Calculated properties

1. amorphous InGaZnO4 generated with a cooling rate of 3 K/ps, Zn atom (with a share of the trapped electrons; neighbours O at 2.01, 2.02 and 2.04 Å; nearest metal In at 2.65 Å; 1.52 Å from the defect) at an O vacancy (charge 0; the missing O was bonded to 2 In, 1 Ga and 1 Zn; nearest metals Zn at 1.5 Å, In at 1.9 Å, Ga at 2.1 Å, In at 3.0 Å and Ga at 3.6 Å): HSE06 on r2SCAN geometries (remark: such values missed their lab check; a learned potential made the glass; includes a lasting rearrangement of the glass) ⁶⁷Zn quadrupole coupling constant (C_Q) 21.9 MHz, electric-field-gradient (EFG) asymmetry η 0.30
2. amorphous multicomponent oxide with In, Ga and Zn cations in a mole ratio of 1:1:4, Zn atom (bonded to 4 O; 3.89 Å from the defect) at interstitial H (charge +1; as a hydroxyl; nearest metals Zn at 2.3 Å, Zn at 2.4 Å, Zn at 2.4 Å, In at 2.5 Å and Zn at 2.6 Å): r2SCAN (remark: such values missed their lab check; a learned potential made the glass; includes a lasting rearrangement of the glass) ⁶⁷Zn quadrupole coupling constant (C_Q) -20.8 MHz, electric-field-gradient (EFG) asymmetry η 0.81
3. a-GaZnO (Ga:Zn = 1:5), Zn atom (bonded to 4 O; 2.58 Å from the defect) at interstitial H (charge -1; as a hydroxyl; nearest metals Zn at 2.3 Å, Zn at 2.4 Å, Ga at 2.5 Å, Zn at 2.5 Å and Zn at 2.6 Å): LAK on r2SCAN geometries (remark: such values missed their lab check; a learned potential made the glass; it may ionize in a larger cell; metals trap two of the electrons, and in HSE06 such forms are almost never as stable as charge +1; includes a lasting rearrangement of the glass) ⁶⁷Zn quadrupole coupling constant (C_Q) -14.1 MHz
4. a-InZnO (In:Zn = 1:3), Zn atom (bonded to 5 O; 3.69 Å from the defect) at an O vacancy (charge 0; the missing O was bonded to 2 In and 2 Zn; nearest metals In at 1.4 Å, Zn at 2.1 Å, In at 2.7 Å, Zn at 3.2 Å and Zn at 3.3 Å): HSE06 on r2SCAN geometries (remark: such values missed their lab check; a learned potential made the glass; includes a lasting rearrangement of the glass) ⁶⁷Zn quadrupole coupling constant (C_Q) -19.1 MHz